Simulation summary

Compound, Space group, Case, Method, Remark, Result, lab value
InGaAlAs3, "Imm2, #44", "(010) slab, 4.1 Å thin film", PBE0@PBE, -, "calculated direct gap E_g,dir 2.817 eV", -
Ga2NAs, "P3m1, #156", "(11-20) slab, 7.3 Å thin film", r2SCAN meta-GGA, -, conduction band minimum below the vacuum level 4.43 eV, -
TiGeO4, Cmmm, "(010) surface, 16.3 Å film", HSE06 hybrid DFT, -, E_vac − E_VBM 8.75 eV, -
Au3In, I4/mmm, "(100) surface, 8.3 Å film", PBE+D3(BJ), -, work function φ 4.47 eV, -
vacancy-ordered double perovskite Rb2TiCl6, -, "(111) slab, 17.7 Å thin film", DFT (PBEsol), doubtful: it includes the strain energy of another functional's geometry, E_surf 0.07 J m-2, -
hcp Al, P63/mmc, "(0001) surface, 11.7 Å film", WC, -, E_surf 0.86 J m-2, "Al (Fm-3m): mean surface energy 1.1 J/m² (300 K, approximate)"
MgZnGeSiN4, "P1, #1", -, r2SCAN meta-GGA, -, average bond length from Mg to its 4 closest atoms 2.075 Å, -
wurtzite ZnS, P63mc, "(11-20) surface, 3.8 Å film", HSE06@PBE, -, "calculated direct gap E_g,dir 4.237 eV", "bulk ZnS (2H, P63mc): band gap 3.91 eV (2 K, gap at Gamma)"
NiZnGaBi, "P3m1, #156", "(11-20) slab, 4.1 Å thin film", DFT-LDA, -, average DOS within approximately ±0.2 eV of the Fermi level 0.662 states/eV per atom, -
GeSiS2Se2, "C2, #5", "Vac_Si[0], 30-atom supercell, referenced to the pure elements", DFT-LDA, -, defect formation enthalpy ΔH_f 3.42 eV, -
SnSi4C2Ge3, Cm, "Sb substituting for Ge (site 3 of 3), 1 in 9", r2SCAN meta-GGA, -, average DOS within approximately ±0.4 eV of the Fermi level 0.084 states/eV per atom, -
wurtzite HgTe, P63mc, "(10-10) surface, 16.0 Å film", r2SCAN meta-GGA, -, E_vac − E_VBM 5.01 eV, HgTe (F-43m): ionisation energy 5.5 eV (photoelectric threshold)